DFT results

tetragonal calcium titanium oxide in #140, +0.75% uniaxial deformation along [110] | rigid-ion Morse (force field) | elastic strain energy 0.405 meV atom⁻¹ | uniaxial tensile stress (negative in compression) 1.524 GPa